Calculated properties

Crystal  Symmetry  System  Functional  Distance from the Ta atom to its nearest neighbour, N (charge +4) [Å]  Distance from the Ta atom to its nearest neighbour, N (charge +3) [Å]  Distance from the Ta atom to its nearest neighbour, N (charge +2) [Å]  Distance from the Ta atom to its nearest neighbour, N (charge +1) [Å]  Distance from the Ta atom to its nearest neighbour, N (charge 0) [Å]  Distance from the Ta atom to its nearest neighbour, C (charge -1) [Å]
Si2CN4 (silicon carbodiimide nitride)  #41  interstitial Ta  r²SCAN  2.09  1.96  2.04  2.05  2.09  2.10